ferroelectric orthorhombic HfO2, Hf vacancy, charge -3, spin 1/2, about C1 symmetry, nucleus: O with 4 Hf at 2.16 to 2.27 Å and 1 O at 2.20 Å, 2.2 Å from the atom with the most spin
functional: r2SCAN on HSE06 geometries
remark: this charge is never the stable one; the electron may be partly the host's own
quadrupole coupling eQVzz/h of ¹⁷O: -2.62 MHz
net spin on the atom (in its Voronoi cell): 0.187 electrons

InGaZnO4 in P2/m, N on O's site next to a vacancy of Zn, Ga and Zn ordered in rows, charge -2, spin 1/2, on the O site with 2 Ga and 2 Zn at a mean 2.03 Å, about Cs symmetry, nucleus: O with 1 Ga at 2.06 Å and 3 In at 2.18 to 2.20 Å, 2.79 Å from the atom with the most spin, mean of 2 alike
functional: r2SCAN on HSE06 geometries
quadrupole coupling eQVzz/h of ¹⁷O: -0.68 MHz
net spin on the atom (in its Voronoi cell): 0.023 electrons

alpha-quartz SiO2 in P3_221, S substituting for O, charge +1, spin 1/2, about C1 symmetry, nucleus: O with 2 Si at 1.59 to 1.64 Å, 2.9 Å from the atom with the most spin
functional: r2SCAN on HSE06 geometries
quadrupole coupling eQVzz/h of ¹⁷O: -5.03 MHz
net spin on the atom (in its Voronoi cell): 0.031 electrons

α-Al2O3 in R-3c, complex of C substituting for Al and an Al vacancy, charge +3, spin 5/2, about C1 symmetry, nucleus: O with 4 Al at 1.87 to 1.98 Å, 4.9 Å from the atom with the most spin, mean of 2 alike
functional: r2SCAN on HSE06 geometries
quadrupole coupling eQVzz/h of ¹⁷O: 3.08 MHz
net spin on the atom (in its Voronoi cell): 0.151 electrons